DFT results

Formula	Symmetry	System	Functional	⟨dNN⟩ [Å]	z_max − z_min of the slab's atomic positions [Å]	Minimum nearest-neighbour distance [Å]
Sc4Ru2PdGa	No. 166	(11-20) surface, 4.5 Å film	r²SCAN	2.572	2.677	2.522